r²SCAN+rVV10 run on SrHfAu2 intermetallic in P4/mmm, #123 finished: formation energy from the elements = -0.58 eV atom⁻¹